Compound & Space group & Case & Functional & Remark & Result \\
\hline
MgHf3N4 & I4/mmm & +2.25% uniaxial strain along [001] & PET-MAD-S 1.6 (machine-learned potential) & - & E$_{strained}$ − E$_{unstrained}$ 7.749 meV per atom; uniaxial stress σ (positive in tension) 9.284 GPa \\
gamma-MoC & P$\bar{6}$m2, #187 & - & HSE06 & - & DOS within ~0.2 eV of E$_{F}$ 0.153 states/eV per atom; mean Fermi velocity ⟨v$_{F}$⟩ 6.433 10⁵ m/s \\
Ba3Mn2O5 & Immm & - & CHGNet 0.3.0 (machine-learned potential) & doubtful: it relaxed to a cell whose proportions differ from the given one's by over 8% & lowest Γ-point phonon frequency excluding acoustic modes (imaginary reported as negative) -68.63 cm-1 \\
PdCr$_{2}$Te$_{6}$ & P$\bar{3}$1m, #162 & uniaxially strained by -0.5% along [11$\bar{2}$0] & r2SCAN+rVV10 & - & net magnetization 0.60 μB/atom \\
Mn$_{2}$Al$_{7}$ & C2/m, #12 & - & r²SCAN & - & density 3.856 g/cm^3; mean NN distance 2.665 Å; unit-cell edge length a 8.745 Å; lattice constant b 3.760 Å; c-axis lattice parameter 8.284 Å; conventional-cell β 109.1 degrees \\
CS$_{2}$ & Pnma, #62 & at a pressure of 1.5 GPa & r2SCAN0 & - & calculated minimum vertical band gap 4.399 eV \\
MoW$_{4}$Ta$_{5}$ & P4/mmm, #123 & uniaxially strained by -3% along [110] & PBEsol & doubtful & E$_{strained}$ − E$_{unstrained}$ 12.15 meV per atom \\
Pt$_{3}$Pd$_{3}$Cr$_{2}$ & Fmmm, #69 & - & HISS & not the ground state & calculated E$_{g}$ 0.00 eV \\
Co2AuSn4 & R-3m & at 10 GPa & PBEsol+DMFT & - & max. long-lived d moment (PM state) 0.102 μ_B; largest instantaneous d-shell magnetic moment 1.310 μ_B; effective mass enhancement 1.226 \\
MgLi2SiTe4 & I-42m & - & PBE0 & - & calculated minimum vertical band gap 2.986 eV \\
CdMgS$_{2}$ & P4/mmm, #123 & at a pressure of 12 GPa & PBEsol & - & V/N 16.7 Å³/atom \\
Co$_{5}$Ir$_{2}$Ag$_{3}$ & P3m1, #156 & - & r²SCAN & - & DOS within ~0.2 eV of E$_{F}$ 0.713 states/eV per atom; spin polarisation near the Fermi level -55.00 %; largest local spin magnetic moment μ$_{spin}$ 2.108 μ_B \\
Ta$_{7}$Nb & P4/mmm, #123 & - & MACE-MPA-0 (machine-learned potential) & - & V/N 18.3 Å³/atom \\
Cs2LiRhF6 & Fm-3m & - & AM05 & doubtful: it includes the strain energy of another functional's geometry & formation energy -2.54 eV atom⁻¹ \\
PdCo$_{4}$Sc$_{5}$ & P4/mmm, #123 & -2% (001) biaxial strain & N12 & - & DOS within ~0.2 eV of E$_{F}$ 0.443 states/eV per atom; average in-plane stress (tensile positive) -4.455 GPa \\
Ca$_{3}$SrO$_{4}$ & Pm$\bar{3}$m, #221 & - & PBEsol & - & V/N 14.5 Å³/atom \\
β-Nb2C & P-31m & -3% uniaxial strain along [11-20] & r²SCAN & - & V/N 13.9 Å³/atom \\
NiCuAl & Imma & at 1.5 GPa & HSEsol & - & V/N 12.0 Å³/atom \\
AlAu$_{3}$Sr$_{2}$Ge$_{4}$ & P$\bar{4}$m2, #115 & - & r²SCAN & - & DOS within ~0.2 eV of E$_{F}$ 0.286 states/eV per atom \\
C$_{8}$H$_{6}$N$_{2}$S$_{6}$ & P2$_{1}$/c, #14 & at a pressure of 2 GPa & r2SCAN+D3(BJ) & - & calculated minimum vertical band gap 0.640 eV \\
InRu$_{2}$Ta & Fm$\bar{3}$m, #225 & - & r2SCAN+SOC & doubtful: the average over energy may be far from the value at the Fermi level itself, and can even change the other way & DOS within ~0.2 eV of E$_{F}$ 0.128 states/eV per atom \\
Rh$_{4}$Co$_{4}$W & Cm, #8 & - & PBEsol+DMFT & - & max. long-lived d moment (PM state) 0.632 μ_B; largest instantaneous d-shell magnetic moment 1.612 μ_B; effective mass enhancement 1.700 \\
SnZn$_{7}$Ba$_{2}$ & P$\bar{4}$m2, #115 & - & PET-OMat-S (machine-learned potential) & - & bulk modulus 39 GPa \\
Au$_{6}$MnTa & C2/m, #12 & - & PET-OMat-S (machine-learned potential) & - & formation energy -0.05 eV atom⁻¹ \\
SnSr$_{2}$H$_{8}$ & C2/m, #12 & +2% biaxial (001) strain at constant perpendicular cell length & r²SCAN & - & calculated E$_{g}$ 2.50 eV \\
CdRh$_{7}$ & Fm$\bar{3}$m, #225 & at the lattice parameters of Rh$_{7}$In & r2SCAN+SOC & - & calculated E$_{g}$ 0.00 eV \\
NiCa$_{2}$N$_{2}$ & C2/m, #12 & uniaxially strained by -1% along [010] & HISS & doubtful & calculated E$_{g}$ 0.88 eV \\
Ta$_{3}$Si$_{5}$C$_{8}$ & P3m1, #156 & - & r²SCAN & - & DOS within ~0.4 eV of E$_{F}$ 0.266 states/eV per atom \\
NbTi$_{3}$CN$_{2}$ & Imm2, #44 & - & PBEsol & - & calculated E$_{g}$ 0.00 eV \\
MnSnS$_{3}$ & P2$_{1}$/m, #11 & - & PBEsol & - & net magnetization 0.54 μB/atom \\
ZnRu$_{3}$Ta$_{8}$ & P4/mmm, #123 & at the lattice parameters of Zr$_{8}$Ru$_{3}$Zn & PBEsol & - & mean NN distance 2.872 Å; avg. 1NN shell distance (Ta site) 3.086 Å \\
Sr2CdZnO2Se2 & P3m1 & on the lattice of Sr2CdZnO2S2 & MACE-MPA-0 (machine-learned potential) & - & VRH shear modulus G 26.52 GPa; polycrystalline Young's modulus (Hill) 71.43 GPa; elastic stiffness c11 116.8 GPa; elastic stiffness c12 66.99 GPa; elastic stiffness c13 59.89 GPa; elastic stiffness c33 97.62 GPa \\